Simulation summary

Task: estimate the r²SCAN result for Zr5TiNbBi (Amm2) (remark: doubtful: the cell and its end members may not have kept one structure).
Answer: alloy formation enthalpy from the Amm2 parent compounds Ti6NbBi and Zr6NbBi 1.886 meV atom⁻¹

Task: estimate the PBEsol result for BiNbTi5Zr (Amm2) (remark: doubtful: the cell and its end members may not have kept one structure).
Answer: alloy formation enthalpy from the Amm2 parent compounds Ti6NbBi and Zr6NbBi 0.749 meV atom⁻¹